First-principles data

Formula; Symmetry; System; Functional; Remark; Result
ligand-dissociation step Mo(cyclo[C(CHCH3)CHCHCHCH])* ⟶ Mo* + cyclo[C(CHCH3)CHCHCHCH]* at the Mo(110) surface; -; -; r2SCAN+rVV10//rev-vdW-DF2; "the same calculation in rev-vdW-DF2 missed its lab check; the barrier may be far too high, as the path may not begin at the reactant's lowest pose"; reaction barrier measured from the adsorbed reactant 0.49 eV
monoclinic HfO2; P21/c; interstitial O next to interstitial O, charge -1, spin 1/2, about C1 symmetry, nucleus: O with 2 O at 2.01 to 2.27 Å and 3 Hf at 2.09 to 2.36 Å, part of the defect and with the most spin; HSE; this charge is never the stable one; "principal component of A(¹⁷O) with the smallest absolute value 35.1 MHz; ¹⁷O A-tensor eigenvalue of intermediate magnitude 36.0 MHz; largest-magnitude principal value of the ¹⁷O hyperfine tensor -244 MHz; core correction A_1c to the ¹⁷O Fermi-contact hyperfine coupling 81.4 MHz"
aqueous reaction of [Cu(H2O)4]⁺ with C5H5N to form [Cu(C5H5N)(H2O)2]⁺ and 2 H2O; -; ligand, in any protonation state: pyridine; ωB97M-V/C-PCM//B3LYP-D4 with no outer waters; the same calculation in ωB97M-V/SMD missed its lab check; log K for binding at 25 °C 4.8
atomic N adsorbed on amorphous SiO2 with 4.1 F per nm²; -; areal density of adsorbates: 0.69 nm⁻²; r2SCAN+rVV10; "distant slab atoms move, so it may depend on the cell's size; one small patch, and a learned potential made the glass; the surface is metastable, as it has a lower form; a bond of the surface opens"; "shortest bond from adsorbate N to surface Si 1.77 Å; shortest bond from adsorbate N to surface O 1.38 Å"
NbAl3; I4/mmm; (213) surface, outer planes as cut: Al/Al/Nb/Al at depths of 0.0/0.4/0.7/1.1 Å, axes: 3.8 × 3.8 × 8.6 Å; optB88-vdW//rev-vdW-DF2; not checked against measurements; vacuum work function 4.3 eV
Ti(C2H4)(CH3)Cl2* → Ti(CH3)Cl2* + C2H4* reaction on aluminum-terminated γ-TiAl(110); -; -; rev-vdW-DF2; -; "length of the breaking Ti-C bond in the transition state 3.79 Å; magnitude of the imaginary frequency at the transition state in the rigid-slab approximation 58 cm-1; net Bader charge on the adsorbate in the activated complex -2.38 e; zero-point energy contribution to the forward activation barrier -0.04 eV"
non-defect Al-O bond near the interface of a-InGaZnO4 covered by a-Al2O3; -; 0.8 Å into the amorphous Al2O3 from interface 2, total charge 0, reaction: Al-O + H2 → Al-H + H-O; HSE06 + transition-state theory with a kT/h prefactor; "one path at one site in one model; not checked against measurements"; "log10 of the ZPE-corrected forward rate constant in s⁻¹ at 125 °C 5.6; log10 of the ZPE-corrected forward rate constant in s⁻¹ at 400 °C 8.8"
bare (101)-oriented anatase TiO2 surface; -; "etch step *TiBr2 + HBr(g) → *TiBr2-Br + H (on 1 O) (HBr splitting its H-Br bond; once the site has reacted with 2 HBr), simulation box with 1.16 nm² in-plane area"; r2SCAN+rVV10; "the reference surface relaxed to a lower form; the saddle covers only a later part of the step; the site starts with other ligands than the equation's; charges from the smooth valence density"; summed Bader partial charge of the atoms supplied by the gas (transition state) 0.00 e
silicon (100)-(2×1) whose dimers each hold one OH and one hydrogen, all OH on the same side of the row, after 3.4 OH per nm² are replaced by fluorine; -; reaction OH(surface) + HF(g) → F(surface) + H2O(g), periodic surface cell, 1.18 nm² in area; RPBE//r2SCAN+rVV10; r2SCAN+rVV10 missed its lab check on metals; "ΔE_r averaged over coverage from 0 to this value -0.40 eV; average ΔE of reaction over the coverage range from 2.5 per nm² to the present coverage -0.42 eV"
surface decomposition of CH2CC* to CHCC* + H* on the Si termination of TaSi2(10-12); -; -; RPBE//rev-vdW-DF2; "not checked against measurements; the surface itself rearranges"; energy change of the surface reaction, each species adsorbed on its own -0.13 eV
amorphous In-Ga-Zn oxide (In:Ga:Zn = 1:3:2); -; "In atom (neighbours O at 2.06, 2.07, 2.11 and 2.20 Å; nearest metal Zn at 3.11 Å; 2.26 Å from the defect) at an O vacancy (charge +1; the missing O was bonded to 2 In and 1 Ga; nearest metals In at 1.6 Å, In at 2.3 Å, Ga at 2.8 Å, Zn at 3.3 Å and Ga at 3.4 Å)"; HSE06 on r2SCAN geometries; "a learned potential made the glass; this form is never the stable one in HSE06"; "s contribution to the local spin moment in the PAW sphere 0.016 electrons; l = 1 projected spin population in the atom's PAW augmentation sphere 0.026 electrons; local d spin magnetization in the PAW sphere 0.009 electrons"
amorphous Al2O3 on cubic bixbyite In2O3(001); -; "In atom (bonded to 6 O at 2.15 to 2.33 Å; 1.0 Å into the bixbyite In2O3 from the interface) in a stack"; HSE06 ΔSCF; "atoms' shifts narrowly missed their lab check; one small model of the interface"; core-level In 3d binding-energy shift (relative to the mean line inside the bixbyite In2O3) 0.41 eV